DFT results

Compound  Symmetry  Functional  Formation energy per atom [eV per atom]
Co8Rh  No. 139  r²SCAN  0.0
NbIr8  No. 139  r²SCAN  -0.3
ordered Hf0.75Zr0.25P  No. 156  r²SCAN  -1.5
Sc6IrGa2  No. 71  r²SCAN  -0.6